Calculated properties

GaInNi2Fe4 (#115) by DFT-PBEsol → average volume per atom 12 Å3/atom